Calculations on Si-site Tl at the (111) ISF in SiC in No. 216 (charge state -1, relative to its bulk site on the lower-energy side of the polar fault) with HSE06 on r2SCAN geometries (VASP) (remark: not checked against measurements; uncertain by about 0.01 eV from the potential step across the fault) yield a site energy (0.3 Å from the fault's middle towards the cation face, in hexagonal stacking) of 0.104 eV and a site energy (2.2 Å from the fault's middle towards the anion face, in hexagonal stacking) of -0.034 eV.